First-principles data

Task: estimate the PET-OMAD-S (machine-learned potential) result for the (100) face of orthorhombic VCoSi in Pnma, no. 62 (8.9 Å thick film).
Answer: surface energy 3.46 J/m^2

Q: What does PBEsol give for cubic MgCdIn4O8 in F-43m, no. 216?
A: The E_f is -1.71 eV atom⁻¹.

Task: estimate the PBEsol result for monoclinic InGa4P3As2 in Cm, no. 8.
Answer: orientationally averaged effective hole mass (harmonic average) 0.141 mₑ, GH 43.85 GPa, VRH Young's modulus 109.9 GPa, Poisson's ratio νH in the Hill approximation 0.253 and empirically predicted hardness HV 6.622 GPa

Task: estimate the r2SCAN result for Si substituting for N (site 1 of 2) in Ga5N2P2As in Cm (1 in 6).
Answer: DOS near EF (about ±0.4 eV) 0.109 states/eV per atom